DFT results

At the HSE06 level, S on O's site in monoclinic HfO2 (space group P21/c) (in its lowest form at each charge) (remark: not checked against measurements) shows an acceptor ionization energy (0/−) of 5.57 eV, a pressure derivative of the (0/-1) level position above the valence-band maximum of 18 meV/GPa and a pressure derivative of the (0/-1) level depth below the conduction-band minimum of -17 meV/GPa.
At the DD-RSH-CAM + a hydrogenic model with r²SCAN's band mass level, P in an interstitial position in wurtzite indium nitride (remark: an unsure finite-size correction; a lower state may be missing; this method missed its lab check) shows a (+/0) charge transition level above the VBM of 0.68 eV and a donor ionization energy (+/0) of 0.00 eV.